Formula  Space group  Case  Method  Remark  Result
anatase TiO2(001) surface hydroxylated with 4.7 singly coordinated (terminal) OH per nm²  -  reaction O-Ti(NMe2)3* + O3 → O-Ti(NMe2)2(NMeCH2-OOOH)* (oxidant's insertion; following O-H* + Ti(NMe2)4 → O-Ti(NMe2)3* + HNMe2; the grafted Ti is bonded to one O of the surface), surface cell area 1.28 nm²  r²SCAN+rVV10  not checked against measurements; an electron probably moves on adsorption; one determinant describes ozone poorly; the starting surface has a lower form; the surface has already gained unpaired spins  ΔE‡ (from the adsorbed state) 0.54 eV; overall reaction barrier, maximum energy rise from any state to a subsequent state 0.54 eV
Sr:HfO2, monoclinic P21/c, with Sr on 3.12% of cation sites, compensating V_O on 1.56% and uncompensated V_O on 3.12% of O sites  -  0 GPa, Hf31SrO61 quasirandom supercell, single configuration  GGA-PBEsol  not checked against measurements  mean static dielectric constant at fixed strain 18.9; mean high-frequency relative permittivity 5.52; minimum principal value of the static relative permittivity tensor at fixed strain 15.7; intermediate principal static κ at fixed strain 19.5; ε_max^S (static, largest principal value) 21.5
bare α-Al2O3(1-102) slab  -  etch step PF3(g) → F (on 1 Al) + PF2 (on 2 Al and 1 O) (PF3 breaking its P-F bond), 1.22 nm² supercell  r²SCAN+rVV10  -  theoretical electronic band gap of the thin slab prior to the step, with surface states included 4.76 eV; theoretical post-reaction thin-slab bandgap (products adsorbed, surface states included) 4.11 eV
amorphous InZnO_x (In/Zn = 2/1)  -  O atom (bonded to 3 In and 1 Zn; 3.26 Å from the defect) at interstitial H (charge +1; as a hydroxyl; nearest metals Zn at 2.4 Å, In at 2.8 Å, In at 2.8 Å, In at 2.9 Å and In at 3.2 Å)  r²SCAN  such values missed their lab check; a learned potential made the glass  ¹⁷O quadrupolar coupling constant C_Q -3.23 MHz; asymmetry η_Q of the quadrupole coupling tensor 0.78
amorphous InGaO_x (In/Ga = 2/1)  -  Ga atom (bonded to 4 O; 3.94 Å from the defect) at an O vacancy holding one H (charge +1; as H on metal; the missing O was bonded to 1 In and 2 Ga; nearest metals Ga at 1.8 Å, Ga at 2.0 Å, In at 2.6 Å, In at 3.3 Å and In at 3.3 Å)  r²SCAN  not checked against measurements; a learned potential made the glass; without the cell's charged background, about 0.2 eV higher per unit of positive charge; with the core hole its sign may differ  Ga 1s XPS binding energy shift (initial-state approximation) referenced to the mean of all Ga sites in the defect-free film -0.01 eV; initial-state gallium 1s core-electron binding energy minus that of the same atom without the defect -0.04 eV
fluorinated β-Ga2O3(010), θ(F) = 11.6 nm⁻²  -  reaction Ga(dmae)3* → Ga vacancy + Ga(dmae)3(g) (dmae = 2-dimethylaminoethoxide) at a top Ga atom (originally bonded to 3 F and 2 O), surface unit cell of 1.37 nm²  HSE06-D3(BJ)//r²SCAN+rVV10  not checked against measurements; a state may be metastable; crowded by its periodic images; the surface is metastable, as it has a lower form  desorption energy of the etching product 6.14 eV
a single Ir adatom on Au(111) under 3% of biaxial compression  -  -  transition-state theory on PBEsol with r²SCAN+rVV10's prefactor  not checked against measurements; functionals disagree on its spin; the prefactor is assumed, and may be tenfold off  atomic exchange rate per path, adatom with surface atom, at 25 °C 0.14 s⁻¹; atomic exchange rate per path, adatom with surface atom, at 100 °C 67 s⁻¹; atomic exchange rate per path, adatom with surface atom, at 250 °C 75000 s⁻¹; atomic exchange rate per path, adatom with surface atom, at 400 °C 3.7e+06 s⁻¹
(Li, Hf)-codoped w-AlN with Li on 12.5% and Hf on 25% of cation sites  -  cell relaxed to zero stress, single Al30Hf12Li6N48 SQS, all units switched together via the layered hexagonal phase  r²SCAN+rVV10  not checked against measurements  polarization switching barrier 40.6 meV per formula unit; energy offset of the reversed-polarization state from the starting state, without dopant migration 1.2 meV per formula unit; half the switched polarization along c 101.3 μC/cm2
β-Si3N4(0001) with surface densities of 6.0 nm⁻² for OH and 6.0 nm⁻² for NH  -  band of the antisymmetric Si-N stretch of NH bonded to two Si (mixed with the Si-O stretch of OH bonded to Si; one mode per cell) at the reacting site before the step O-H* + HfCl4 → O-HfCl3* + HCl, 1.5 nm² supercell  r²SCAN+rVV10  -  average bond length for the stretching mode 1.717 Å; k_∥ (Cartesian, interatomic, along the bond) 19.5 eV/Å²; proportion of the band due to the named motion 36 %
amorphous MgSiO3  -  one Ar atom, at one cell's bottleneck, in a ring of 2 Mg, 4 Si and 6 O atoms, centred 1.75 Å from the nearest atom of the undisturbed glass, closest contact Ar to O 2.41 Å  transition-state theory on r²SCAN+rVV10  not checked against measurements; a learned potential made the glass; uncertain by an order of magnitude or more; a real film may be far more permeable  decimal logarithm of the permeability P (mol m⁻¹ s⁻¹ Pa⁻¹) of that simulation cell in the dilute-gas limit at 25 °C -72.2; decimal logarithm of the permeability P (mol m⁻¹ s⁻¹ Pa⁻¹) of that simulation cell in the dilute-gas limit at 200 °C -50.8; decimal logarithm of the permeability P (mol m⁻¹ s⁻¹ Pa⁻¹) of that simulation cell in the dilute-gas limit at 400 °C -39.9; decimal logarithm of the permeability P (mol m⁻¹ s⁻¹ Pa⁻¹) of that simulation cell in the dilute-gas limit at 900 °C -29.0
C diffusion along the (21-31) twin boundary in hcp Ru  -  -  RPBE  the same calculation in r2SCAN missed its lab check  activation energy Q for diffusion parallel to [-12-1-3], incl. any defect formation 0.38 eV; activation energy including any defect formation (in the plane, perpendicular to [-12-1-3]) 1.20 eV; activation energy in the easiest direction minus the bulk value -1.01 eV; Q_gb,min − Q_bulk + E_seg -2.27 eV
CdSe:Cl (wurtzite, P6₃mc) with Cl replacing 2.78% of the Se atoms (4.9×10²⁰ cm⁻³)  -  neutral dopants in a periodic supercell, lattice constants fixed at the undoped r2SCAN+rVV10 values, without SOC  r²SCAN  not checked against measurements  free-electron-to-donor ratio n/N_D 1
ZrB2  P6/mmm  K migration by the vacancy mechanism, on Zr's site, paired with a vacancy of Zr, rich limits set by the pure elements or spontaneous vacancies, ignoring other compounds  r²SCAN  this method missed its lab check; may not be converged with the cell's size; diffusion in real samples may be far faster  activation energy of diffusion with equilibrium vacancies, Zr-rich 10.54 eV; activation energy of diffusion with equilibrium vacancies, B-rich 7.34 eV
H interstitial near the Si3N4–Si(001) interface  -  distance to interface 1 = 0.4 Å, in a-Si3N4, CN(N) = 1 at q = +1, CN(Si) = 1 at q = -1  TASK  one site in one model; a metastable level in HSE06; its rebonding leaves an atom further out short of a bond; the same calculation in HSE06 missed its lab check  trap energy E_T − E_V for the 0/-1 transition, referenced to the Si valence band 0.15 eV
a rearranged form of bare C54-TiSi2(001), after adsorbing 3.8 N per nm²  -  1.57 nm² cell  r²SCAN+rVV10  a rebuilt layer, which a real surface needn't reach  mean QTAIM (Bader) atomic charge in the starting surface, surface Si subsequently bonded to 1 added N -0.59 e; q_Si from Bader analysis, averaged over surface Si with 1 bonded added N, after modification 0.55 e; mean length of the intact back bonds to Si, Ti before the modification (surface Si bonded to 1 N of the added atoms) 2.572 Å; mean length of the intact back bonds to Si, Ti after the modification (surface Si bonded to 1 N of the added atoms) 2.595 Å
amorphous In-Ga-Zn oxide (In:Ga:Zn = 2:3:1)  -  Ga atom (bonded to 5 O; 3.07 Å from the defect) at an O vacancy (charge +2; the missing O was bonded to 1 In and 2 Ga; nearest metals Ga at 2.0 Å, In at 2.0 Å, Ga at 3.0 Å, Ga at 3.1 Å and Ga at 3.5 Å)  LAK on r²SCAN geometries  such values missed their lab check; a learned potential made the glass  ⁷¹Ga quadrupolar coupling constant C_Q -11.8 MHz
MnCl2(10-14)  -  reaction Mn(NMe3)2* + 2 Cl* → Mn vacancy + MnCl2(NMe3)2(g) at a top Mn atom (originally bonded to 5 Cl), surface unit cell of 1.58 nm²  RPBE//r²SCAN+rVV10  not checked against measurements; a state may be metastable  desorption energy of the etching product -0.28 eV
gas-phase ligand exchange via proton transfer PtF6 + (CH3)2NNH2 → Pt(CH3N(CH3)NH)F5 + HF  -  -  transition-state theory with Eckart tunneling on PW6B95-D3(BJ)//ωB97X-D3(BJ)  the same calculation in ωB97M-V missed its lab check on rates; in ωB97M-V at 300 °C it's limited by collisions, so only an upper bound; one step's saddle wasn't found in DFT; needs a change of spin, so may be far slower; overstated, as the saddle lies below the reactants; a path in another spin may be far faster; strong spin-orbit coupling is left out  log10(k_∞/cm³ molecule⁻¹ s⁻¹) at 100 °C on the singlet surface -9.5; log10(k_∞/cm³ molecule⁻¹ s⁻¹) at 200 °C on the singlet surface -9.5; log10(k_∞/cm³ molecule⁻¹ s⁻¹) at 300 °C on the singlet surface -9.4; log10(k_∞/cm³ molecule⁻¹ s⁻¹) at 400 °C on the singlet surface -9.4
MgZnO2 (Pmc21) with Nb replacing 12.5% of the Zn atoms, i.e. 2.6×10²¹ Nb atoms per cm³  -  ordered alloy, charge-neutral dopants repeated periodically, cell at the pristine-host r2SCAN lattice, dopant site symmetry m (Cs), spin-orbit omitted  r²SCAN  not checked against measurements; the host is distorted throughout the cell; another form is close in energy, and other methods may prefer it  ε̄_d(maj) − E_V of the Nb d level in the conduction band, majority spin 4.92 eV; E_min(Nb d, majority spin, CB) − E_VBM 4.08 eV; upper edge of the majority-spin Nb d band in the conduction band, above the VBM 5.49 eV; majority-spin CB Nb d level occupation 0.0 %; Nb contribution to the Nb d level in the conduction band, majority-spin channel 61 %
an O vacancy near the interface of amorphous Al2O3 on bixbyite In2O3(001)  -  7.2 Å into the bixbyite In2O3 from interface 2, at a site bonded to 4 In  HSE  one site in one model  total spin moment in charge state +1 1 μ_B; shortest In–In internuclear distance across the vacancy with defect charge q = +1 3.47 Å; largest Hirshfeld-projected spin on any one atom, an In atom, charge state +1 0.12 μ_B
antipolar orthorhombic (Pbca) Hf0.5Zr0.5O2 with Sr on 3.12% of the cation sites and compensating vacancies on 1.56% of the O sites  -  clamped to the polar phase's (001) plane at -1% biaxial strain, in its own lowest orientation, one quasi-random Zr16Hf15SrO63 cell  r²SCAN  not checked against measurements  total energy relative to the ferroelectric orthorhombic (Pca2_1) film -18.6 meV per formula unit
P-4m2 phase of InAlP2 with silicon substituted for 3.12% of its indium atoms (3.4×10²⁰ dopants per cm³)  -  non-SOC calculation, ordered alloy host at its undoped r2SCAN lattice constants, periodic neutral impurity array  r²SCAN  not checked against measurements; the sampled k-points may miss some valleys  electron Fermi energy (E_F − E_c) with the donors replaced by host atoms and their electrons compensated by jellium 0.182 eV
amorphous In-Ga-Zn-O (In:Ga:Zn = 2:1:3)  -  Zn atom (with a share of the trapped electrons; neighbours O at 2.01, 2.01 and 2.12 Å; nearest metal Zn at 2.42 Å; 4.44 Å from the defect) at interstitial H (charge -1; as a hydroxyl; nearest metals Zn at 2.5 Å, Ga at 2.7 Å, Zn at 2.7 Å, In at 2.9 Å and In at 2.9 Å)  HSE06 ΔSCF on r²SCAN geometries  not checked against measurements; a learned potential made the glass; it may ionize in a larger cell; metals trap two of the electrons, and in HSE06 such forms are almost never as stable as charge +1; includes a lasting rearrangement of the glass; without the cell's charged background, about 0.2 eV higher per unit of positive charge  Zn 2p chemical shift in binding energy, referenced to the average of all Zn sites in the defect-free film 0.27 eV
reaction Co(iPr-amd)2* → Co(iPr-amd)* + iPr-amd* on Si-terminated CoSi2(111) precovered with 6.1 Co per nm²  -  1.49 nm² cell, iPr-amd: N,N'-diisopropylacetamidinate  optB88-vdW//rev-vdW-DF2  the same calculation in rev-vdW-DF2 missed its lab check on clean surfaces' barriers; the clean surface was searched harder than the layer; DFT didn't follow the whole path; it binds differently on the clean surface  TS energy shift, covered minus clean surface, gas-referenced -1.14 eV
H_i in a-SnO2  -  -  HSE06 (relaxed in HSE06)  a learned potential made the glass; not checked against measurements; the RPA puts such levels lower in energy  standard deviation σ of the site-resolved (+1/-1) charge-state transition levels (hydride centers only at charge -1) 0.28 eV
amorphous In-Ga-Zn-O (In:Ga:Zn = 1:2:1)  -  O atom (bonded to 2 In and 1 Ga; to 3 In without the defect; 2.54 Å from the defect) at an O vacancy holding one H (charge -1; as H on metal; the missing O was bonded to 1 In and 2 Ga; nearest metals Ga at 1.9 Å, Ga at 1.9 Å, Zn at 3.0 Å, Ga at 3.1 Å and Ga at 3.2 Å)  LAK on r²SCAN geometries  such values missed their lab check; a learned potential made the glass; it may ionize in a larger cell; metals trap two of the electrons, and in HSE06 such forms are almost never as stable as charge +1; includes a lasting rearrangement of the glass  ¹⁷O quadrupolar coupling constant C_Q -5.52 MHz
Al3Zr  I4/mmm  free-standing 0.42 nm thick (110) film, D023 structure, 3 atomic layers, both faces Al-terminated, 300 K, current along [1-10]  PBEsol + non-self-consistent spin-orbit coupling on rescaled r²SCAN geometries  not checked against measurements; partly reconstructed from the ideal cut; very sensitive to the Fermi level  ballistic electrical conductance per unit transverse length 2.57 G₀/nm; conductance per unit cross-section in the ballistic limit 0.471 ×10¹⁵ S/m²; ballistic conductance per unit area relative to bulk 1.08; conductivity relative to bulk at the same constant relaxation time 0.837
vacuum-separated ZrO2 (-111) slab containing 6 cation layers and constructed from the monoclinic structure (space group P21/c)  -  bare, doped with 1 N for O and 1 F for O per 44 Å² cell, dopants in the outermost cation layer  LDA on r²SCAN+rVV10 geometries  the same calculation in r2SCAN+rVV10 missed its lab check  segregation energy relative to the middle of the film (negative if favorable) -0.654 eV per N
a shorted capacitor of wurtzite Al0.67Sc0.33N (0001) between Pt(111) electrodes  -  8 cation planes thick, ordered alloy with zigzag chains of the rarer cation, fcc Pt strained to fit the film, abrupt single-domain model, with Sc in place of all the outermost cations at its top interface, at the bottom electrode  r²SCAN+rVV10  this method missed its lab check; includes any change in the interface's bonding  electron barrier change ΔΦ_n upon polarization switching (away from the electrode minus toward it) -0.15 eV; effective screening length λ_eff -0.006 Å
molybdenum monocarbide  P-6m2, hexagonal  vacancy-mediated Ge diffusion, substitutional on the Mo site, paired with a Mo vacancy, chemical potentials limited by the elemental phases or spontaneous vacancy formation, competing compounds neglected  RPBE on r²SCAN geometries  the same calculation in r2SCAN missed its lab check; diffusion in real samples may be far faster  activation energy of diffusion with equilibrium vacancies, Mo-rich 7.66 eV; activation energy of diffusion with equilibrium vacancies, C-rich 7.29 eV
S-substitutional Pt in freestanding ML 1T-SnS2  -  -  rev-vdW-DF2  a lower bound, as the guest's own compounds aren't counted; not checked against measurements  E_form of the neutral defect, Sn-rich, Pt reference: fcc bulk 1.12 eV; E_form of the neutral defect, S-rich, Pt reference: fcc bulk 1.68 eV
amorphous InZnO_x (In/Zn = 1/3)  -  In atom (bonded to 6 O at 2.09 to 2.37 Å), non-defective cell, melt-quench realization 6  r²SCAN with semicore states  such values missed their lab check, which had only other elements; a learned potential made the glass; the sign means little, as η is near 1  C_Q(¹¹⁵In) 255 MHz